Simulation summary

r²SCAN-D4//PBE0-D3(BJ) gives the gas-phase reaction Zn(OtBu)2 + HF → ZnF(OtBu) + tBuOH (remark: not checked against measurements) a 298 K reaction enthalpy of -29.1 kJ/mol.
CCSD(T)//PBE0-D3(BJ) gives the gas-phase reaction cyclo[C(CH3)(SiI3)CHCHCHCH] → cyclo[C(CH2)CHCHCHCH] + SiHI3 (remark: not checked against measurements) a ΔHr(T = 298 K) of 139.5 kJ/mol.
r²SCAN-D4//ωB97X-D3(BJ) predicts that the gas-phase reaction WF6 + SiH3NHSiH3 → W(N(SiH3)2)F5 + HF (second reactant: a molecular model of an imide bridge; surface modeled: silicon nitride) (remark: not checked against measurements) has a ΔHr(T = 298 K) of 50.3 kJ/mol.
RPBE//PBE0-D3(BJ) predicts that the gas-phase reaction Hf(N(CH3)2)3Cp → Hf(N(CH3)2)2(CH3N)Cp + CH3 (remark: not checked against measurements) has a ΔHr(T = 298 K) of 260.4 kJ/mol.
r²SCAN-D4//ωB97X-D3(BJ) predicts that the gas-phase abstraction Ru(C2H5)Cp(CO)2 + H → Ru(C2H4)Cp(CO)2 + H2 (remark: the same calculation in ωB97M-V missed its lab check on transition metals' reaction enthalpies) has a ΔHr(T = 298 K) of -69.3 kJ/mol.
PBE0-D3(BJ) gives the gas-phase reaction PH2(vinyl) → PH + C2H4 (remark: not checked against measurements) a 298 K reaction enthalpy of 200.8 kJ/mol and an entropy of reaction at 298 K and 1 bar of 134 J/(mol K).
r²SCAN-D4//PBE0-D3(BJ) predicts that the gas-phase reaction Rh(acac)(cod) → Rh(acac) + cod (acac: acetylacetonate, cod: 1,5-cyclooctadiene) (remark: not checked against measurements; a ground state's spin is unsure) has a ΔHr(T = 298 K) of 398.7 kJ/mol.
PBE0-D3(BJ) predicts that the gas-phase reaction B(OEt)3 + H2O → B(OH)(OEt)2 + EtOH (remark: not checked against measurements) has a 298 K reaction enthalpy of 5.0 kJ/mol and an entropy of reaction at 298 K and 1 bar of 34 J/(mol K).